## bare (110) face of RuAl, surface Ru atom (bonded to H, 6 Al and 4 Ru; level with the adsorbate-free surface's top heavy atom) beside reacted HCl (split into Cl (on Al and Ru) and H (on Ru)), surface coverage 1.00 nm⁻²
PBEsol ΔSCF on r²SCAN+rVV10 geometries results
remark: its lab check passed, but had no case like this; other products may be lower
binding energy offset of the ruthenium 3d5/2 photoemission peak from the substrate's own peak: -0.07 eV